formula, space group, method, result
ScRbP₂S₆, "Fdd2, orthorhombic", r2SCAN+rVV10, Sc NQCC (absolute value) 7.15 MHz; highest nuclear quadrupole resonance frequency of scandium 1.47 MHz; zz component of the P electric-field-gradient tensor in its principal axis system -0.172 ×10²¹ V/m²; asymmetry parameter of the electric field gradient at P 0.87
Al₂ZrSc, "Cmmm, orthorhombic", r²SCAN, Zr NQCC (absolute value) 16.6 MHz; highest nuclear quadrupole resonance frequency of zirconium 4.96 MHz; zz component of the Al electric-field-gradient tensor in its principal axis system -2.54 ×10²¹ V/m²; asymmetry parameter of the electric field gradient at Al 0.06; Al NQCC (absolute value) 9.01 MHz; highest nuclear quadrupole resonance frequency of aluminum 2.70 MHz